Calculated properties

diamond-cubic Ge in Fd-3m, (001) surface, 4.3 Å film, hydrogen-capped; LDA; calculated smallest direct gap: 1.846 eV
tetragonal LiFeAs (100) surface in P4/nmm, No. 129, 5.7 Å thick film; revPBE; DOS within ~0.2 eV of EF: 0.783 states/eV per atom; spin polarization ratio near the Fermi energy: -23.70 %; maximum local spin moment: 2.065 μB
monoclinic Cu3In2AlO6 (100) surface in C2/m, No. 12, 7.1 Å thick film; PBE; specific surface energy: 1.59 J/m2
trigonal CrMo3C2N2 in P-3m1, No. 164, nitrogen-site oxygen (ON), 1 in every 8 substituted; LAK (remark: doubtful: it includes the strain energy of another functional's geometry); energy of substitution: -1.74 eV
rhombohedral NiO in R-3m, No. 166, neutral fluorine interstitial (F_{i}), 28 atoms per supercell; PBEsol; largest atomic shift in the host crystal: 1.065 Å
triclinic KIO3 in P1, No. 1, iodine-site silicon (SiI) (site 4 of 4), with 12.5% silicon; PBE; lattice constant a: 7.761 Å; unit-cell parameter b: 7.745 Å; lattice constant c: 7.760 Å; average nearest-neighbor distance at the 3-coordinate dopant site: 1.584 Å; volume change per atom: -0.009 %
trigonal Ge2PbC3 in P3m1, No. 156; r2SCAN; lattice constant a: 3.395 Å; lattice constant c: 8.669 Å
MgZnSe2 in P63mc, (10-10) surface, 7.1 Å film; PBEsol; EA: 4.33 eV